[hybrid DFT (HSE06)] In3P2Sb [#8], substitutional Pb impurity at the In site (site 6 of 6), 1 out of 18: computed energy of the lowest unoccupied state relative to the highest occupied state = 0.000 eV